HSE06@PBE predicts that a sheet of hexagonal MoSSe (P63mc) (2-layer) (remark: doubtful) has an electron affinity of 4.63 eV.

HSE06 hybrid DFT predicts that the (100) surface of Hg5Se4Te (I-4m2) (8.8 Å film) has an electron affinity of 4.45 eV.

optB88-vdW predicts that a neutral hafnium vacancy defect (next to 6 N) in trigonal Hf3CN2 (P-3m1) (24-atom supercell) has a density of states within about 0.4 eV of the Fermi level of 0.164 states/eV per atom.

GGA-PBEsol predicts that Cd substituting for Ag (site 3 of 4) in AgAlTe2 (Pm) (25% Cd) has a lattice constant a of 7.700 Å, a lattice constant b of 7.836 Å, a lattice constant c of 7.232 Å, a mean distance from the doped site to its 4 nearest neighbours of 2.884 Å and a change in volume per atom of 1.226 %.

GGA-PBEsol predicts that monoclinic ordered Hf0.5Zr0.5O2 (1 0 0) (P21) (10.1 Å slab) has a mean distance to the nearest neighbour of 2.052 Å, a distance between the film's outermost nuclei of 9.263 Å and a shortest distance between two atoms of 1.946 Å.

Experiment gives NiTi (phase not stated) a formation enthalpy of -66.53 kJ/mol, or -0.3448 eV/atom (298 K). GGA-PBEsol predicts that B33 NiTi (Cmcm) (remark: doubtful: it includes the strain energy of another functional's geometry) has a formation energy of -0.40 eV per atom.

GGA-PBE predicts that orthorhombic BaCaZnN2 (barium calcium zinc nitride) (Cmcm) (remark: doubtful) has a mean electron effective mass of 0.38 electron masses.

GGA-PBEsol gives Ga substituting for Fe (site 2 of 2) in Fe3Ni4 (R-3m) (8.33% Ga) a density of states within about 0.4 eV of the Fermi level of 1.079 states/eV per atom, a spin polarisation near the Fermi level of -39.82 %, a net spin moment of the cell of 36.06 μB and a largest spin moment on one atom of 2.415 μB.